Simulation summary

Q: What does r2SCAN+rVV10 give for the band of the Si-O stretch of OH bonded to Si (3 modes per cell) at the reacting site after the step Si-O-H* + HfCl4 → Si-O-HfCl3* + HCl (earlier: SiCl4 binds at O-H and loses Cl as HCl, then H2O replaces the grafted group's Cl with OH, releasing HCl (three times)) on α-cristobalite SiO2(101) with 4.9 single silanols per nm² (1.6 nm² cell) (remark: such values missed their lab check in r2SCAN+rVV10; the product may have lower forms)?
A: The harmonic wavenumber of the band's lowest mode is 906 cm-1, the harmonic wavenumber of the band's highest mode is 943 cm-1, the harmonic wavenumber (as seen by a field normal to the surface) is 931 cm-1 and the harmonic wavenumber (as seen by a field parallel to the surface) is 910 cm-1.

Task: estimate the r2SCAN+rVV10 result for the band of the O-H stretch of OH bonded to Ga (2 modes per cell) on OH/H2O-terminated GaN(0001) (3:1 ratio, all surface Ga atoms capped) (in-plane cell area of 1.0 nm²) (remark: the slab has an unscreened polarization field).
Answer: harmonic wavenumber of the band's lowest mode 3745 cm-1 and harmonic wavenumber of the band's highest mode 3759 cm-1

Task: estimate the r2SCAN+rVV10 result for the band of the bend of OH bonded to two Al (mixed with the bend of OH bonded to two Al and Hf; the 2nd highest in wavenumber of 3 such; 5 modes per cell) at the reacting site before the step O-H* + (O)2HfCl2* → (O)3HfCl* + HCl (earlier: HfCl4 binds at O-H and loses Cl as HCl, then the grafted group loses Cl as HCl to another O-H) on OH-terminated α-Al2O3(0001) with 15.3 bridging OH nm⁻² (in-plane cell area of 1.4 nm²) (remark: such values missed their lab check in r2SCAN+rVV10).
Answer: harmonic wavenumber of the band's lowest mode 889 cm-1 and harmonic wavenumber of the band's highest mode 957 cm-1

Task: estimate the r2SCAN+rVV10 result for the band of the S-H stretch of weakly hydrogen-bonded SH bonded to Ge (2 modes per cell) at the reacting site before the step S-H* + MoO2Cl2 → S-MoO2Cl* + HCl on Ge(100)-(2×1) with 0.5 ML SH and 0.5 ML H (one of each on every dimer, SH all on one side of the row) (in-plane cell area of 1.3 nm²).
Answer: harmonic wavenumber of the band's lowest mode 2595 cm-1 and harmonic wavenumber of the band's highest mode 2620 cm-1

Task: estimate the r2SCAN+rVV10 result for the band of the O-H stretch of OH bonded to two Hf (2 modes per cell) at the reacting site before the step O-H* + RuCp2 → O-Ru(C5H5)* + CpH on hydroxylated monoclinic HfO2(-111) slab carrying 2.3 bridging and 2.3 terminal OH groups per square nanometer (in-plane cell area of 1.3 nm²) (remark: such values missed their lab check in r2SCAN+rVV10).
Answer: harmonic wavenumber of the band's lowest mode 3754 cm-1 and harmonic wavenumber of the band's highest mode 3764 cm-1

Q: What does r2SCAN+rVV10 give for the band of the bend of SiH bonded to three Si (6 modes per cell) beside the reacting site before the step SiHCl3(g) → SiCl3* + H* (at two bonded surface atoms (bare Si and bare Si)) on Si(110) slab with H atoms on the remaining surface sites (in-plane cell area of 1.3 nm²)?
A: The harmonic wavenumber of the band's lowest mode is 615 cm-1 and the harmonic wavenumber of the band's highest mode is 642 cm-1.

Q: What does r2SCAN+rVV10 give for the band of the in-plane vibration of H bonded to three Co (2 modes per cell) at the reacting site after the step aniline → NHPh* + H* (aniline dissociates at a bond to H) on Co(0001) with no preadsorbed species (in-plane cell area of 0.8 nm²) (remark: such values missed their lab check in r2SCAN+rVV10; the product may have lower forms)?
A: The harmonic wavenumber of the band's lowest mode is 852 cm-1 and the harmonic wavenumber of the band's highest mode is 870 cm-1.